compound & theory & remark & calculated forbidden gap width of the dielectric [eV] \\
\hline
amorphous Sr0.8Mg0.2O1 on 4H-SiC & dielectric-dependent PBE0 & a learned potential made the glass & 4.582 \\